NiCu₅Al₄ (P3m1), point defect In_{Al} (site 2 of 4), In doping level: 25%; DFT (r2SCAN); density of states within about 0.4 eV of the Fermi energy 0.453 states/eV per atom; spin polarisation near the Fermi level -22.14 %